Calculated properties

double perovskite Sr$_2$FeWO$_6$ by r2SCAN+U => theoretical E$_{gap}$ 1.64 eV
rhombohedral YVI$_6$ [R3, #146] by r2SCAN+rVV10 => total magnetic moment per atom 0.25 μB per atom
monoclinic Mn$_6$Fe$_3$Se$_{10}$ [P2, #3] by DFT-r2SCAN => total magnetic moment per atom 0.21 μB per atom
tetragonal NaYW$_2$O$_8$ [I$\bar{4}$, #82] by DFT-r2SCAN => E$_{form}$ -2.74 eV atom⁻¹